First-principles data

At the DFT (r2SCAN) level, the (010) surface plane of Pb2SeTe (C2/m) (11.1 Å thick) shows an ionisation energy of 4.66 eV.
At the DFT (r2SCAN) level, the (11-20) surface of KBiSe2 (R3m) (6.3 Å film) shows an ionisation energy of 4.62 eV.
According to HISS, a 2D sheet of ZnSnSSe (P3m1) (layer number N = 1) (remark: doubtful) has an ionisation energy of 6.31 eV.
According to HISS+SOC, the (110) surface of Cs5HBr4 (I4/mmm) (10.7 Å film) has an ionisation energy of 4.58 eV.
According to vdW-DF-C09, the (010) surface plane of CdAuKS2 (P2/c) (5.3 Å thick) has an ionisation energy of 4.68 eV.
At the HISS level, a 2D sheet of Ge2SnF8 shows an ionisation energy of 8.42 eV.
At the DFT (r2SCAN) level, the (100) surface plane of HgSe (Pmn21) (7.9 Å thick) (remark: doubtful: a label or description may not fit the structure that was computed) shows an ionisation energy of 5.24 eV. In the lab, HgSe (F-43m) shows an ionisation energy of 5.8 eV (photoelectric threshold).
At the hybrid DFT (HSE06) level, the (010) surface of AgBi2S3F (P21/m) (5.9 Å film) shows an ionisation energy of 5.61 eV.
At the r²SCAN+rVV10 level, the (010) surface plane of BiRuSb (P21/c) (13.6 Å thick) shows an ionisation energy of 4.64 eV.
According to r²SCAN+D3(BJ)-ATM, the (100) surface plane of AcLi2BS4 (I-42m) (15.8 Å thick) has an ionisation energy of 6.22 eV.
According to N12-SX, the (010) surface plane of CdMg2Se3 (Cc) (6.3 Å thick) has an ionisation energy of 6.38 eV.
At the DFT (LDA) level, a 2D sheet of CdLiI3 (C2/m) (layer number N = 1) shows an ionisation energy of 6.53 eV.
According to hybrid DFT (HSE06), the (11-20) surface of Al4N2PAs (P3m1) (5.3 Å film) has an ionisation energy of 5.71 eV.
At the PBEsol+D3 level, a 2D sheet of Ga2In2Se5Te (Cm) (layer number N = 1) (remark: doubtful) shows an ionisation energy of 5.54 eV.
According to DFT-PBEsol, a sulfur atom occupying a bromine lattice site in a sheet of Mn2CdBr6 (1-in-24 replacement) has an ionisation energy of 5.57 eV.
According to hybrid DFT (HSE06), a (110) film of CdZnS2 (about 10 Å thick ({21-30} on the underlying hexagonal axes), with Se for the outermost S) has an ionisation energy of 6.33 eV.
According to hybrid DFT (HSE06), the (101) surface plane of Ga3Cs2 (I4/mmm) (5.8 Å thick) has an ionisation energy of 1.60 eV.
At the r²SCAN+D3(BJ)-ATM level, the (100) surface of BaAgBi (P4/nmm) (12.4 Å film) shows an ionisation energy of 3.15 eV.
According to DFT (r2SCAN), the (100) surface of CdHgSSe (Pmn21) (10.6 Å film) has an ionisation energy of 5.93 eV.
According to hybrid DFT (HSE06), the (10-11) surface plane of TaKO3 (R-3) (13.6 Å thick) has an ionisation energy of 6.85 eV.
According to HSE03, the (11-20) surface plane of Ag6TeO6 (R-3) (10.3 Å thick) has an ionisation energy of 5.59 eV.
At the HISS level, the (010) surface plane of GaScN2 (Cm) (6.7 Å thick) shows an ionisation energy of 5.20 eV.
At the DFT (r2SCAN) level, the (100) surface plane of TiMgLi2O4 (I-4m2) (4.0 Å thick) shows an ionisation energy of 5.97 eV.
At the DFT (r2SCAN) level, the (001) surface of HfTe2Cl2 (C2/m) (12.9 Å film) shows an ionisation energy of 5.26 eV.